Simulation summary

Crystal & Symmetry & Method & Remark & Result \\
\hline
intermetallic ScTl & P4/mmm & r2SCAN & - & energy of formation -0.35 eV per atom \\
InSiS3 & R-3 & r2SCAN & - & calculated band gap 1.79 eV \\
half-Heusler SnPdTi & - & r2SCAN & - & volume 19.6 Å³ per atom \\
intermetallic Pd2Al13 & I4/m & r2SCAN & - & energy of formation -0.14 eV per atom \\
SnCdCu2Te2Se2 & Fmm2 & r²SCAN+rVV10 & without scattering by electrons & lattice thermal conductivity along a at 300 K by the Boltzmann equation in r2SCAN 4.45 W/(m K); lattice thermal conductivity along b at 300 K by the Boltzmann equation in r2SCAN 4.20 W/(m K); lattice thermal conductivity along c at 300 K by the Boltzmann equation in r2SCAN 3.47 W/(m K); mean lattice thermal conductivity with one isotope of each element at 300 K by the Boltzmann equation in r2SCAN 4.08 W/(m K); lattice thermal conductivity in its best direction at 300 K by the Boltzmann equation in r2SCAN 4.45 W/(m K) \\
GeO & P212121 & strained cells' stresses (r²SCAN) & - & longitudinal modulus, as AMSET was given it 55 GPa \\
ZnBa2O2Cl2 & C2/m & HSEsol & - & net moment 0.00 μB per atom \\
stannite Cu2ZnSiTe4 & I-42m & Boltzmann equation in r²SCAN & - & share of the lattice thermal conductivity that is tunnelling between modes at 300 K by the Boltzmann equation in r2SCAN 1.37 %; ratio of the best direction's lattice thermal conductivity to the worst's at 300 K by the Boltzmann equation in r2SCAN 1.27; lattice thermal conductivity in its worst direction at 300 K by the Boltzmann equation in r2SCAN 7.32 W/(m K); mean width of the phonons, as a share of their frequency, at 300 K by the Boltzmann equation in r2SCAN 1.03 %; mean lattice thermal conductivity in r2SCAN at 300 K 8.63 W/(m K) \\